Calculated properties

When Pt8SrBa3Ge2Sb6 (Fmm2) is calculated with r²SCAN (remark: doubtful: the cell and its end members may not have kept one structure), the energy of mixing from Ba2Pt4GeSb3 and Sr2Pt4GeSb3 in the P-4m2 structure is -0.065 meV/atom.